DFT results

As measured, Ag2O (Pn-3m) has a band gap of 1.2 eV. With DD-r2SCANH with spin-orbit coupling, we obtain for Ag2O (Fd-3m) a calculated bandgap of 3.8 eV.

With r2SCAN meta-GGA, we obtain for Li4TiMo12S16 (P-1, no. 2) a calculated bandgap of 0.1 eV.